Simulation summary

monoclinic C12H16MgO8 (P21/c, No. 14) / r²SCAN+rVV10 shifted to the HSE06 gap / refractive index at long wavelengths: 1.65 / electronic permittivity: 2.73 / refractive index at 589 nm: 1.68 / birefringence at long wavelengths: 0.134 / birefringence at 589 nm: 0.148 / Abbe number: 32
K4CeAc3O8 (R-3m) / r²SCAN+U shifted to the HSE06 gap / refractive index at long wavelengths: 1.81 / electronic permittivity: 3.27 / refractive index at 589 nm: 1.84 / birefringence at long wavelengths: 0.076 / birefringence at 589 nm: 0.082 / onset of direct absorption at 1 per μm: 4.13 eV
trigonal palladium dioxide (P-3m1, No. 164) / r²SCAN+rVV10 shifted to the HSE06 gap / refractive index at long wavelengths: 3.00 / electronic permittivity: 9.01 / refractive index at 589 nm: 3.32 / birefringence at long wavelengths: 0.691 / birefringence at 589 nm: 0.790 / onset of direct absorption at 1 per μm: 2.88 eV
rhombohedral Tl4Ho3PuS8 (R-3m, No. 166) / r²SCAN+rVV10 shifted to the HSE06 gap / refractive index at long wavelengths: 2.45 / electronic permittivity: 6.01 / refractive index at 589 nm: 2.57 / birefringence at long wavelengths: 0.029 / birefringence at 589 nm: 0.027 / onset of direct absorption at 1 per μm: 2.80 eV
monoclinic Na3PrY2Te6 (C2/m, No. 12) / r²SCAN+rVV10 shifted to the HSE06 gap / refractive index at long wavelengths: 2.61 / electronic permittivity: 6.82 / refractive index at 589 nm: 2.96 / birefringence at long wavelengths: 0.163 / birefringence at 589 nm: 0.298 / onset of direct absorption at 1 per μm: 2.79 eV
monoclinic CrS2IO8 (C2/m, No. 12) / r²SCAN+U shifted to the HSE06 gap / refractive index at long wavelengths: 1.74 / electronic permittivity: 3.04 / refractive index at 589 nm: 1.78 / birefringence at long wavelengths: 0.201 / birefringence at 589 nm: 0.230 / Abbe number: 22
monoclinic C4H8ClCuOS (P21/c, No. 14) / r²SCAN+rVV10 shifted to the HSE06 gap / refractive index at long wavelengths: 1.77 / electronic permittivity: 3.14 / refractive index at 589 nm: 1.80 / birefringence at long wavelengths: 0.018 / birefringence at 589 nm: 0.019 / Abbe number: 37
rhombohedral K2SnGeBr6 (R3, No. 146) / r²SCAN+rVV10 shifted to the HSE06 gap / refractive index at long wavelengths: 2.11 / electronic permittivity: 4.45 / refractive index at 589 nm: 2.39 / birefringence at long wavelengths: 0.014 / birefringence at 589 nm: 0.039 / onset of direct absorption at 1 per μm: 2.19 eV
monoclinic MgCo3P8O24 (C2, No. 5) / r²SCAN+U shifted to the HSE06 gap / refractive index at long wavelengths: 1.62 / electronic permittivity: 2.64 / refractive index at 589 nm: 1.64 / birefringence at long wavelengths: 0.028 / birefringence at 589 nm: 0.029 / Abbe number: 73
orthorhombic aluminum selenide (Imm2, No. 44) / r²SCAN+rVV10 shifted to the HSE06 gap / refractive index at long wavelengths: 2.36 / electronic permittivity: 5.55 / refractive index at 589 nm: 2.47 / birefringence at long wavelengths: 0.053 / birefringence at 589 nm: 0.054 / onset of direct absorption at 1 per μm: 3.22 eV
rhombohedral KSn2(PO4)3 (R-3, No. 148) / r²SCAN shifted to the HSE06 gap / refractive index at long wavelengths: 1.63 / electronic permittivity: 2.65 / refractive index at 589 nm: 1.64 / birefringence at long wavelengths: 0.013 / birefringence at 589 nm: 0.013 / Abbe number: 67
Be3(AsO4)2 (C2/c) / r²SCAN shifted to the HSE06 gap / refractive index at long wavelengths: 1.68 / electronic permittivity: 2.83 / refractive index at 589 nm: 1.70 / birefringence at long wavelengths: 0.036 / birefringence at 589 nm: 0.037 / Abbe number: 66
SnTe2Se6 (C2/m) / r²SCAN+rVV10 shifted to the HSE06 gap / refractive index at long wavelengths: 4.20 / electronic permittivity: 17.6 / refractive index at 589 nm: 4.76 / birefringence at long wavelengths: 0.490 / birefringence at 589 nm: 0.951 / onset of direct absorption at 1 per μm: 1.02 eV
ScHBr2 (P63/mmc) / r²SCAN+rVV10 shifted to the HSE06 gap / refractive index at long wavelengths: 2.25 / electronic permittivity: 5.08 / refractive index at 589 nm: 2.36 / birefringence at long wavelengths: 0.118 / birefringence at 589 nm: 0.159 / Abbe number: 16
orthorhombic iron cobaltite (Imma, No. 74) / r²SCAN+U shifted to the HSE06 gap / refractive index at long wavelengths: 2.29 / electronic permittivity: 5.24 / refractive index at 589 nm: 2.41 / birefringence at long wavelengths: 0.016 / birefringence at 589 nm: 0.020 / onset of direct absorption at 1 per μm: 3.18 eV
Tl3LaY2S6 (C2/m) / r²SCAN+rVV10 shifted to the HSE06 gap / refractive index at long wavelengths: 2.57 / electronic permittivity: 6.59 / refractive index at 589 nm: 2.75 / birefringence at long wavelengths: 0.061 / birefringence at 589 nm: 0.081 / onset of direct absorption at 1 per μm: 3.17 eV
orthorhombic C11H10Cl2N2O9 (P21212, No. 18) / r²SCAN+rVV10 shifted to the HSE06 gap / refractive index at long wavelengths: 1.71 / electronic permittivity: 2.94 / refractive index at 589 nm: 1.75 / birefringence at long wavelengths: 0.051 / birefringence at 589 nm: 0.057 / Abbe number: 30
C8H10N4NiO6 (P21/c) / r²SCAN+rVV10 shifted to the HSE06 gap / refractive index at long wavelengths: 1.68 / electronic permittivity: 2.81 / refractive index at 589 nm: 1.70 / birefringence at long wavelengths: 0.317 / birefringence at 589 nm: 0.341 / Abbe number: 39
monoclinic C9H11FN2O5 (P21, No. 4) / r²SCAN+rVV10 shifted to the HSE06 gap / refractive index at long wavelengths: 1.66 / electronic permittivity: 2.76 / refractive index at 589 nm: 1.69 / birefringence at long wavelengths: 0.269 / birefringence at 589 nm: 0.305 / Abbe number: 32
CrOF (Cmcm) / r²SCAN+U+rVV10 shifted to the HSE06 gap / refractive index at long wavelengths: 1.82 / electronic permittivity: 3.29 / refractive index at 589 nm: 1.86 / birefringence at long wavelengths: 0.205 / birefringence at 589 nm: 0.242 / Abbe number: 28
orthorhombic Na2BeBr4 (Pnma, No. 62) / r²SCAN+rVV10 shifted to the HSE06 gap / refractive index at long wavelengths: 1.70 / electronic permittivity: 2.90 / refractive index at 589 nm: 1.73 / birefringence at long wavelengths: 0.007 / birefringence at 589 nm: 0.008 / Abbe number: 40
rhombohedral SrPb2Br6 (R-3m, No. 166) / r²SCAN+rVV10 shifted to the HSE06 gap / refractive index at long wavelengths: 2.04 / electronic permittivity: 4.17 / refractive index at 589 nm: 2.12 / birefringence at long wavelengths: 0.085 / birefringence at 589 nm: 0.098 / Abbe number: 18
tetragonal lithium niobate (P4mm, No. 99) / r²SCAN shifted to the HSE06 gap / refractive index at long wavelengths: 2.02 / electronic permittivity: 4.07 / refractive index at 589 nm: 2.07 / birefringence at long wavelengths: 0.015 / birefringence at 589 nm: 0.005 / Abbe number: 26 [expt.: LiNbO3 (R3c): refractive index 2.286 (single crystal, n0), electronic permittivity 4.5 (single crystal, at 1060 nm, square of refractive index at 1.06 um), size of the birefringence 0.09 (single crystal, at 589 nm)]
monoclinic Ge2OF2 (C2/m, No. 12) / r²SCAN+rVV10 shifted to the HSE06 gap / refractive index at long wavelengths: 1.91 / electronic permittivity: 3.65 / refractive index at 589 nm: 1.97 / birefringence at long wavelengths: 0.089 / birefringence at 589 nm: 0.106 / Abbe number: 21